First-principles data

ScRuPtSn in I-4m2, No. 119 by DFT (r2SCAN) -> phonon resistivity ρ_ph perpendicular to c at room temperature 38.13 μΩ cm, phonon-limited electrical resistivity ρ_c at room temperature 4.998 μΩ cm, electron-phonon mass enhancement parameter λ 0.230, electron mean free path λ (300 K) 18.09 nm
elpasolite Cs2KGaF6 by DD-r2SCANH -> calculated E_g 11.8 eV
NaAg4I5 in I4/mmm, No. 139 by r2SCAN+D3(BJ)-ATM -> conduction-band effective mass 0.47 mₑ
InGa5P5Sb in P3m1, No. 156 by PET-OMat-S (machine-learned potential) -> E_f -0.3 eV per atom
gallium antimonide in P42/mnm, No. 136 by DFT (PBEsol) -> atomic volume 30 Å³/atom
Hf3NbC2Si2 in P3m1, No. 156 by DFT (PBEsol) -> atomic volume 15 Å³/atom
LaSCl in Pnma by DFT (PBEsol) -> static dielectric constant ε_0 20
phosphorus trifluoride in Ama2, No. 40, under 2 GPa pressure by HSE06+D3(BJ) -> atomic volume 15 Å³/atom
MgAgScTe3 in Cm by MS0 -> atomic volume 34 Å³/atom
Ti2ZnN in P63/mmc, No. 194, ε_[1-100] = +1.2%, uniaxial by hybrid DFT (HSE06) -> calculated E_g 0.0 eV
SiO2 in Pna21 by DFT (r2SCAN) -> E_f -3.1 eV per atom [experimental value: SiO2 (phase not stated): formation enthalpy = -910.7 kJ/mol, or -3.146 eV/atom (298 K)]
SiSeSF5 in Cm by MS-B86bl -> electronic density of states near the Fermi level (within about 0.4 eV) 0.120 states/eV per atom